DFT results

crystal, space group, system, functional, result
LiBeZrAu, "F-43m, cubic", -, r2SCAN, V/N 15.3 Å3/atom
HfZr2Rh6Ga3, Immm, at 7.5 GPa, r2SCAN, "near-Fermi-level density of states (DOS, window half-width ≈ 0.4 eV) 0.278 states/eV per atom"
LaYSc2Au4Al4, "C2/m, monoclinic", lattice parameters set to LaYSc2Au4Ga4 values, r2SCAN, "near-Fermi-level density of states (DOS, window half-width ≈ 0.4 eV) 0.464 states/eV per atom"
Pb3HgS3Te, "Pmm2, orthorhombic", -, rSCAN, E_form -0.45 eV atom⁻¹